r²SCAN+rVV10 gives hydroxylated MgO(111), with 13.1 bridging OH per nm², after adsorbing 6.6 HCl per nm² (0.92 nm² cell) (remark: a rebuilt layer, which a real surface needn't reach; from a provisional projection) a mean ICOHP of the intact back bonds to O before the modification (lifted surface Mg bonded to 2 Cl of the added atoms) of -1.52 eV and a mean ICOHP of the intact back bonds to O after the modification (lifted surface Mg bonded to 2 Cl of the added atoms) of -1.44 eV.